Simulation summary

Compound & Symmetry & System & Functional & γ_surf [J m⁻²] \\
\hline
AlCdF7Mn (101) surface & P2_1/m, no. 11 & - & r2SCAN+U & 0.56 \\
MgPo (11-20) surface & P6_3mc, no. 186 & - & r2SCAN+rVV10 & 0.35 \\
Cu(CO)(HF)(BF4) & P2_1/m, no. 11 & (011) surface & r2SCAN+U+rVV10 & 0.16 \\
AgAl4Zn7 (0001) surface & P-3m1, no. 164 & - & r2SCAN meta-GGA & 0.86 \\